First-principles data

Q: What does r2SCAN molecular dynamics give for one impact of a neutral 4 eV Xe atom on clean Pt(111) surface (approach at 45° from perpendicular, extrapolated incoming path passing two first-layer Pt atoms at 1.53 and 1.54 Å, target temperature 0 K, depth increasing inward from the highest host atom) (remark: one trajectory, not a mean)?
A: The projectile nearest-neighbour distance after 148.3 fs is 2.32 angstrom, the projectile nearest-neighbour distance after 172.3 fs is 2.50 angstrom, the projectile nearest-neighbour distance after 244.3 fs is 3.05 angstrom, the projectile nearest-neighbour distance after 316.3 fs is 3.87 angstrom, the projectile nearest-neighbour distance after 352.3 fs is 4.02 angstrom and the projectile nearest-neighbour distance after 424.3 fs is 4.63 angstrom.

Task: estimate the r2SCAN molecular dynamics result for one impact of a neutral 15 eV He atom on bare W(100) (incident along the normal, on a line that passes 0.42 Å from W at the top and 1.76 Å from W 1.5 Å below the top, slab at 0 K, depths below the host's highest atom, negative above it) (remark: one trajectory, not a mean).
Answer: projectile nearest-neighbour distance after 14.7 fs 1.89 angstrom, projectile nearest-neighbour distance after 17.3 fs 2.27 angstrom, projectile nearest-neighbour distance after 19.8 fs 2.50 angstrom, projectile nearest-neighbour distance after 22.3 fs 2.87 angstrom, projectile nearest-neighbour distance after 24.8 fs 3.32 angstrom and projectile nearest-neighbour distance after 27.3 fs 3.84 angstrom